amorphous SiO2 surface with an OH density of 4.1 nm⁻², WCl5 adsorbed on a full inhibitor layer of (dimethylamino)trimethylsilane (bound by SiMe3(NMe2) + H* → SiC3H9* + C2H7N; 2.8 per nm²), less one molecule per cell,, 1.45 nm² supercell
functional: r2SCAN+rVV10
remark: one patch of a glass that a learned potential made; the slab has a lower form
minimum Cl(molecule)–H(surface) distance: 2.59 Å
minimum W(molecule)–O(surface) distance: 2.20 Å
Δz of the precursor's W from the undisturbed layer's top heavy atom, positive above it: -0.5 Å
net charge of the adsorbed molecule by Bader charge analysis: -0.09 e

a-Si3N4 surface bearing 4.3 NH2 groups and 4.3 NH groups per nm², MoO2Cl2 adsorbed on a full inhibitor layer of pinacolborane (bound by HBpin + H* → BC6H12O2* + H2; 1.7 per nm²), 1.16 nm² supercell
functional: r2SCAN+rVV10
remark: one patch of a glass that a learned potential made; the slab has a lower form
minimum Cl(molecule)–H(surface) distance: 2.17 Å
minimum Mo(molecule)–N(surface) distance: 2.41 Å
Δz of the precursor's Mo from the undisturbed layer's top heavy atom, positive above it: -3.3 Å
net charge of the adsorbed molecule by Bader charge analysis: -0.17 e

amorphous HfO2 with 6.7 OH per nm², dichlorobis(cyclopentadienyl)hafnium adsorbed on a full inhibitor layer of aniline (bound by aniline + OH* → C6H6N* + H2O; 4.2 per nm²), less one molecule per cell,, 1.19 nm² cell
functional: r2SCAN+rVV10
remark: one patch of a glass that a learned potential made
minimum Cl(molecule)–H(surface) distance: 2.65 Å
Δz of the precursor's Hf from the undisturbed layer's top heavy atom, positive above it: 0.6 Å
net charge of the adsorbed molecule by Bader charge analysis: 0.00 e

amorphous Al2O3 surface with an OH density of 7.2 nm⁻², MoOCl4 adsorbed on a full inhibitor layer of (dimethylamino)trimethylsilane (bound by SiMe3(NMe2) + H* → SiC3H9* + C2H7N; 2.7 per nm²), 1.11 nm² supercell
functional: r2SCAN+rVV10
remark: one patch of a glass that a learned potential made; the slab has a lower form
minimum Cl(molecule)–H(surface) distance: 2.36 Å
Δz of the precursor's Mo from the undisturbed layer's top heavy atom, positive above it: 0.3 Å
net charge of the adsorbed molecule by Bader charge analysis: -0.06 e

amorphous TiO2 surface with an OH density of 4.1 nm⁻², TiCl4 adsorbed on a full inhibitor layer of acetic acid (bound by AcOH + OH* → C2H3O2* + H2O; 4.1 per nm²), less one molecule per cell,, 1.46 nm² supercell
functional: r2SCAN+rVV10
remark: one patch of a glass that a learned potential made
minimum Cl(molecule)–H(surface) distance: 2.39 Å
minimum Ti(molecule)–O(surface) distance: 2.15 Å
Δz of the precursor's Ti from the undisturbed layer's top heavy atom, positive above it: 1.5 Å
net charge of the adsorbed molecule by Bader charge analysis: -0.07 e